Computed values

| formula | space group | system | functional | result |
|---|---|---|---|---|
| CaCdNb4O12 | C2/m | -1% uniaxial strain along [010] | r2SCAN | calculated minimum direct energy gap 3.761 eV |
| ZnTiN2 (zinc titanium nitride) | P3m1, #156 | - | HSE06 | calculated minimum direct energy gap 2.489 eV; harmonic mean of the directional hole effective masses 0.413 m0 |
| CsKInBi | R3m | at 2 GPa | HSE06 | calculated minimum direct energy gap 1.092 eV; harmonic mean of the directional hole effective masses 0.580 m0 |
| HgInBr4 (mercury indium bromide) | P-1, #2 | on the lattice of HgGaBr4 | GW (G0W0 from r2SCAN) | calculated minimum direct energy gap 4.146 eV |